| crystal | case | theory | result |
|---|---|---|---|
| cyclo[C(C(CH3)2)CHCHC(CH3)(O)CHCH]_ad + O_ad → cyclo[C(C(CH2)(CH3))CHCHC(CH3)(O)CHCH]_ad + OH_ad on the (10-11) surface of Ru | - | rev-vdW-DF2 | C-H bond length in the transition state (breaking bond) 1.43 Å; H–O distance in the transition state, forming bond 1.17 Å; magnitude of the TS imaginary frequency with the slab atoms held fixed 1147 cm⁻¹; net Bader charge of the adsorbate at the transition state -1.51 e; ZPE correction to E_a,fwd -0.11 eV |
| reaction tmm* + O* → CH2C(CH)CH2* + OH* on Mo(111) | tmm: trimethylenemethane | rev-vdW-DF2 | C-H bond length in the transition state (breaking bond) 1.53 Å; H–O distance in the transition state, forming bond 1.19 Å; magnitude of the TS imaginary frequency with the slab atoms held fixed 1304 cm⁻¹; net Bader charge of the adsorbate at the transition state -1.98 e; ZPE correction to E_a,fwd -0.16 eV |
| cyclo[C(O)CCHCH2CCHCHCH2](ads) + O(ads) → cyclo[C(O)CCHCHCCHCHCH2](ads) + OH(ads) on Rh(211) | - | rev-vdW-DF2 | C-H bond length in the transition state (breaking bond) 1.36 Å; H–O distance in the transition state, forming bond 1.25 Å; magnitude of the TS imaginary frequency with the slab atoms held fixed 1517 cm⁻¹; net Bader charge of the adsorbate at the transition state -1.43 e; ZPE correction to E_a,fwd -0.20 eV |
| CH3OH(ads) → CH2OH(ads) + H(ads) on the Ir(111) surface | - | rev-vdW-DF2 | C-H bond length in the transition state (breaking bond) 1.53 Å; magnitude of the TS imaginary frequency with the slab atoms held fixed 759 cm⁻¹; net Bader charge of the adsorbate at the transition state 0.14 e; ZPE correction to E_a,fwd -0.16 eV |